formula; symmetry; system; functional; remark; result
alpha-GaN; -; P on the N site complexed with Fe on the Ga site, ground-state structure at each charge state q; DD-r2SCAN; not checked against measurements; "transition level above valence band (+1/0) 1.12 eV; pressure coefficient of the transition level's height above the valence band (+1/0) 9 meV/GPa; pressure coefficient of the transition level's depth below the conduction band (+1/0) 28 meV/GPa"
tetragonal BaTiO3; P4mm; Au on the Ba site; DD-RSH-CAM; "the perfect host is probably unstable at 0 K; spin-orbit coupling matters here, and is left out; less sure for a partly filled d or f shell; this method missed its lab check"; "transition level above valence band (+1/-1) 2.28 eV; transition level below conduction band (+1/-1) 2.03 eV"
diamond cubic Si; Fd-3m; substitutional N dopant complexed with a substitutional Au dopant, M_tot = 2 μ_B at q = 0, M_tot = 1 μ_B at q = -1; DD-r2SCAN; the spin is unsure; "transition level above valence band (0/-1) 0.73 eV; transition level below conduction band (0/-1) 0.42 eV"
cubic Y2O3; -; Zn on the Y site, Y site, CN = 6 (O), d_avg = 2.28 Å, M = 3 μB (q = +2), 2 μB (q = +1), metastable at q = +1; HSE06 hybrid DFT; "the same atoms are lower as another defect; the spin is unsure; the host itself traps this carrier about as well"; "transition level above valence band (+2/+1) 0.48 eV; transition level below conduction band (+2/+1) 5.18 eV"
wurtzite BeO; P6_3mc; Ir on the Be site; HSE06 hybrid DFT; "spin-orbit coupling matters here, and is left out; less sure for a partly filled d or f shell; the host's gap may be too narrow"; "transition level above valence band (0/-1) 5.56 eV; transition level below conduction band (0/-1) 4.00 eV; transition level above valence band (-1/-2) 6.52 eV; transition level below conduction band (-1/-2) 3.04 eV; transition level above valence band (-2/-3) 7.39 eV; transition level below conduction band (-2/-3) 2.17 eV"
h-BN; P6_3/mmc; H interstitial defect, M_tot = 0 μ_B at q = +1, M_tot = 1 μ_B at q = 0; HISS; "one charge is never the lowest (negative U); this method missed its lab check"; "transition level above valence band (+1/0) 4.20 eV; transition level below conduction band (+1/0) 2.05 eV"
ScAl7N8 (scandium aluminum nitride); Cm; Gd on the Sc site, alloy with ordered site occupancies; HSE06 hybrid DFT; "the host's gap may be too narrow; 4f levels left out"; "transition level above valence band (+1/0) 0.58 eV; transition level below conduction band (+1/0) 4.76 eV"
zircon (ZrSiO4); -; P on the Si site complexed with N on the O site, ground-state structure at each charge state q; r2SCAN meta-GGA; not checked against measurements; "transition level above valence band (0/-2) 5.20 eV; pressure coefficient of the transition level's height above the valence band (0/-2) 28 meV/GPa; pressure coefficient of the transition level's depth below the conduction band (0/-2) 0 meV/GPa"
baddeleyite (ZrO2); -; Cu on the Zr site, M_tot = 1 μ_B at q = 0, M_tot = 0 μ_B at q = -1; r2SCAN meta-GGA; "the spin is unsure; this method missed its lab check"; "transition level above valence band (0/-1) 0.40 eV; transition level below conduction band (0/-1) 3.76 eV"
monoclinic HfO2; P21/c; Ba on Hf's site next to interstitial Cu, in its lowest form at each charge; DD-r2SCAN; not checked against measurements; "transition level above valence band (0/-1) 3.43 eV; pressure coefficient of the transition level's height above the valence band (0/-1) -22 meV/GPa; pressure coefficient of the transition level's depth below the conduction band (0/-1) 30 meV/GPa"
argutite (GeO2); -; Ga on the Ge site complexed with Ga on the Ge site, ground-state structure at each charge state q; HSE06 hybrid DFT; not checked against measurements; "transition level above valence band (0/-1) 0.28 eV; pressure coefficient of the transition level's height above the valence band (0/-1) -5 meV/GPa; pressure coefficient of the transition level's depth below the conduction band (0/-1) 58 meV/GPa"
monoclinic As2Se3; P2_1/c; Rh on the As site, Wyckoff position 4e, coordinated by 3 Se at 2.42 Å on average; r2SCAN+rVV10 with HSE06 band edges + a polaron self-interaction correction; less sure for a partly filled d or f shell; "transition level above valence band (+1/0) 0.23 eV; transition level below conduction band (+1/0) 1.77 eV"
an extra Ta atom in amorphous Si2N2O; -; mean over cells' lowest sites; DD-PBE0 on r2SCAN geometries; "not checked against measurements; a learned potential made the glass; the guest binds to a flaw of the glass in some cells"; "transition level above valence band (+3/+2) 1.37 eV; transition level above valence band (+2/+1) 1.97 eV; transition level above valence band (+1/0) 3.22 eV"
Sc_Hf in free-standing monolayer 1T-HfS2; -; -; r2SCAN+rVV10 + spin-orbit coupling; "a shallow level, mostly set by the cell's size; depends on the cell's size; such values missed their lab check"; "transition level above valence band (0/-1) 0.22 eV; transition level below conduction band (0/-1) 1.35 eV; transition level relative to the vacuum level (0/-1) -6.42 eV"
alpha-quartz SiO2; P3_221; H interstitial defect complexed with Zr on the Si site, spin-polarized, total moment 1 μB at charge state 0 and 0 μB at charge state -1, not the lowest-energy structure but a metastable one at charge state 0; r2SCAN meta-GGA; "one charge is never the lowest (negative U); this method missed its lab check"; "transition level above valence band (0/-1) 3.14 eV; transition level below conduction band (0/-1) 3.46 eV"
rutile SnO2; -; Ag on the Sn site, M_tot = 2 μ_B at q = -1, M_tot = 1 μ_B at q = -2; HISS; this method missed its lab check; "transition level above valence band (-1/-2) 3.12 eV; transition level below conduction band (-1/-2) 0.93 eV"